Calculated properties

Crystal & Case & Method & Remark & ω_max(Γ) [1/cm] \\
\hline
B2 ScAl & -2.4% biaxial strain parallel to (001) & DFT-PBEsol & doubtful: differences from other cells or methods may come from unequal k-meshes, smearings or other settings; without LO-TO splitting & 295 \\